Simulation summary

| Formula | System | Theory | Remark | Nearest-neighbor distance from adsorbate Cu to surface Cu [angstrom] | Shortest Cu–Al bond length between adsorbate and surface [angstrom] | Shortest C–Al bond length between adsorbate and surface [angstrom] | Shortest O–Al bond length between adsorbate and surface [angstrom] | max. C-C bond length (adsorbate) [angstrom] | Largest C-O bond length inside the adsorbate [angstrom] |
|---|---|---|---|---|---|---|---|---|---|
| Cu(acac)2 adsorbed on Al-terminated θ-CuAl2(001) precovered with 2.7 C2H5 per nm² | 1.83 nm² cell, acac: acetylacetonate | rev-vdW-DF2 | the surface itself rearranges; a bond is so stretched that an adsorbate may be little more than its pieces; it may split as it lands | 2.40 | 2.43 | 2.12 | 1.80 | 1.53 | 1.51 |